Simulation summary

| Formula | Symmetry | Theory | Result |
|---|---|---|---|
| Rb₂CuVS₄ | #70 | r2SCAN+rVV10 | rms displacement at 298 K (V, a) 0.088 Å; rms displacement at 298 K (V, b) 0.113 Å; rms displacement at 298 K (V, c) 0.118 Å; rms displacement at 298 K (S, a) 0.112 Å; rms displacement at 298 K (S, b) 0.140 Å; rms displacement at 298 K (S, c) 0.141 Å |
| Ba₆PdSe₅ | #12 | r2SCAN+rVV10 | rms displacement at 298 K (Se, a) 0.110 Å; rms displacement at 298 K (Se, b) 0.110 Å; rms displacement at 298 K (Se, c) 0.110 Å |
| ordered Mg₀.₅Hg₀.₅O | #15 | r²SCAN | rms displacement at 298 K (Mg, a) 0.079 Å; rms displacement at 298 K (Mg, b) 0.080 Å; rms displacement at 298 K (Mg, c) 0.084 Å; rms displacement at 298 K (Hg, a) 0.074 Å; rms displacement at 298 K (Hg, b) 0.094 Å; rms displacement at 298 K (Hg, c) 0.077 Å |
| CoSi(BO₃)₂ | #148 | r2SCAN+U | rms displacement at 298 K (Co, c) 0.068 Å; rms displacement at 298 K (Co, perpendicular to c) 0.062 Å; rms displacement at 298 K (Si, c) 0.057 Å; rms displacement at 298 K (Si, perpendicular to c) 0.050 Å; rms displacement at 298 K (B, c) 0.069 Å; rms displacement at 298 K (B, perpendicular to c) 0.056 Å |
| manganese orthostannate | #74 | r2SCAN+U | rms displacement at 298 K (Mn, a) 0.083 Å; rms displacement at 298 K (Mn, b) 0.080 Å; rms displacement at 298 K (Mn, c) 0.081 Å; rms displacement at 298 K (Sn, a) 0.071 Å; rms displacement at 298 K (Sn, b) 0.057 Å; rms displacement at 298 K (Sn, c) 0.064 Å |
| BeZnSn2As4 | I-4 | r²SCAN | rms displacement at 298 K (As, c) 0.090 Å; rms displacement at 298 K (As, perpendicular to c) 0.090 Å |
| YCuSb₂ | #129 | r²SCAN | rms displacement at 298 K (Y, c) 0.099 Å; rms displacement at 298 K (Y, perpendicular to c) 0.090 Å; rms displacement at 298 K (Cu, c) 0.114 Å; rms displacement at 298 K (Cu, perpendicular to c) 0.155 Å; rms displacement at 298 K (Sb, c) 0.114 Å; rms displacement at 298 K (Sb, perpendicular to c) 0.085 Å |
| langasite-type Sr₃Fe₃SbSi₂O₁₄ | - | r2SCAN+U | rms displacement at 298 K (Si, c) 0.080 Å; rms displacement at 298 K (Si, perpendicular to c) 0.083 Å; rms displacement at 298 K (O, c) 0.105 Å; rms displacement at 298 K (O, perpendicular to c) 0.116 Å |
| AgCdInS₃ | #8 | r2SCAN+rVV10 | rms displacement at 298 K (Ag, a) 0.198 Å; rms displacement at 298 K (Ag, b) 0.216 Å; rms displacement at 298 K (Ag, c) 0.199 Å; rms displacement at 298 K (Cd, a) 0.153 Å; rms displacement at 298 K (Cd, b) 0.149 Å; rms displacement at 298 K (Cd, c) 0.158 Å |
| YNi₂SbO₆ | #146 | r2SCAN+U | rms displacement at 298 K (O, c) 0.077 Å; rms displacement at 298 K (O, perpendicular to c) 0.073 Å |
| Mg₁₄NiMnO₁₆ | #47 | r2SCAN+U | rms displacement at 298 K (Mg, a) 0.064 Å; rms displacement at 298 K (Mg, b) 0.064 Å; rms displacement at 298 K (Mg, c) 0.063 Å; rms displacement at 298 K (Ni, a) 0.058 Å; rms displacement at 298 K (Ni, b) 0.055 Å; rms displacement at 298 K (Ni, c) 0.061 Å |
| Cr₂Al | #139 | r²SCAN | rms displacement at 298 K (Cr, c) 0.062 Å; rms displacement at 298 K (Cr, perpendicular to c) 0.059 Å; rms displacement at 298 K (Al, c) 0.066 Å; rms displacement at 298 K (Al, perpendicular to c) 0.067 Å |
| Ag₂ZnSiSe₄ | #82 | r²SCAN | rms displacement at 298 K (Se, c) 0.139 Å; rms displacement at 298 K (Se, perpendicular to c) 0.121 Å |
| Pb₂OClF | #67 | r²SCAN | rms displacement at 298 K (Pb, a) 0.114 Å; rms displacement at 298 K (Pb, b) 0.109 Å; rms displacement at 298 K (Pb, c) 0.115 Å; rms displacement at 298 K (O, a) 0.103 Å; rms displacement at 298 K (O, b) 0.116 Å; rms displacement at 298 K (O, c) 0.113 Å |
| 6H-perovskite Ba₃DyRu₂O₉ | - | r²SCAN | rms displacement at 298 K (Ba, c) 0.101 Å; rms displacement at 298 K (Ba, perpendicular to c) 0.088 Å; rms displacement at 298 K (Dy, c) 0.058 Å; rms displacement at 298 K (Dy, perpendicular to c) 0.062 Å; rms displacement at 298 K (Ru, c) 0.057 Å; rms displacement at 298 K (Ru, perpendicular to c) 0.058 Å |
| Cs3OCl | Pnma | r2SCAN+rVV10 | rms displacement at 298 K (Cl, a) 0.182 Å; rms displacement at 298 K (Cl, b) 0.177 Å; rms displacement at 298 K (Cl, c) 0.171 Å |